Calculations on Ti₅HfN₅ (space group C2/m, No. 12) with DFT-r2SCAN yield an elongation of the Wulff shape of 1, a flatness of the Wulff construction of 1.05, a dominant facet family's share of the equilibrium crystal shape (ECS) area of 33 %, an average surface energy of the equilibrium crystal shape of 1.69 J m-2, an E_form (5 nm NP) of -1.638 eV/atom and a Wulff crystal sphericity of 0.81.
Calculations on Sr2MgIn3 (space group Fmmm) with r2SCAN+rVV10 yield an elongation of the Wulff shape of 1, a flatness of the Wulff construction of 1.26, an average surface energy of the equilibrium crystal shape of 0.76 J m-2, an E_form (5 nm NP) of -0.309 eV/atom and a Wulff crystal sphericity of 0.95.
Calculations on tricopper antimonide (Cu₃Sb) (space group Cmcm, No. 63) with DFT-r2SCAN (remark: with most of the surface rearranged) yield an elongation of the Wulff shape of 1.05, a flatness of the Wulff construction of 1.65, a dominant facet family's share of the equilibrium crystal shape (ECS) area of 36 %, an average surface energy of the equilibrium crystal shape of 0.78 J m-2, an E_form (5 nm NP) of 0.136 eV/atom and a Wulff crystal sphericity of 0.89.
With DFT-r2SCAN, we obtain for Y2Ge5 (space group Pmmn) (remark: with most of the surface rearranged) an elongation of the Wulff shape of 1.25, a flatness of the Wulff construction of 1.06, a dominant facet family's share of the equilibrium crystal shape (ECS) area of 37 %, an average surface energy of the equilibrium crystal shape of 0.91 J m-2, an E_form (5 nm NP) of -0.399 eV/atom and a Wulff crystal sphericity of 0.94.
With r2SCAN+rVV10, we obtain for In₄ZrMg₂ (space group I4/mmm, No. 139) (remark: with most of the surface rearranged) an elongation of the Wulff shape of 1.01, a flatness of the Wulff construction of 1, a dominant facet family's share of the equilibrium crystal shape (ECS) area of 46 %, an average surface energy of the equilibrium crystal shape of 1.10 J m-2, an E_form (5 nm NP) of -0.058 eV/atom and a Wulff crystal sphericity of 0.96.
With DFT-r2SCAN, we obtain for fcc rhodium an elongation of the Wulff shape of 1, a flatness of the Wulff construction of 1, a dominant facet family's share of the equilibrium crystal shape (ECS) area of 57 %, an average surface energy of the equilibrium crystal shape of 2.44 J m-2, an E_form (5 nm NP) of 0.265 eV/atom and a Wulff crystal sphericity of 0.95.
Calculations on sodium superoxide (NaO₂) (space group Cmce, No. 64) with DFT-r2SCAN yield an elongation of the Wulff shape of 1.22, a flatness of the Wulff construction of 1.13, a dominant facet family's share of the equilibrium crystal shape (ECS) area of 39 %, an average surface energy of the equilibrium crystal shape of 0.23 J m-2, an E_form (5 nm NP) of -0.827 eV/atom and a Wulff crystal sphericity of 0.81.
With DFT-r2SCAN, we obtain for Nb₃YO₆ (space group R-3, No. 148) an elongation of the Wulff shape of 1.08, a flatness of the Wulff construction of 1, a dominant facet family's share of the equilibrium crystal shape (ECS) area of 55 %, an average surface energy of the equilibrium crystal shape of 0.81 J m-2, an E_form (5 nm NP) of -2.756 eV/atom and a Wulff crystal sphericity of 0.88.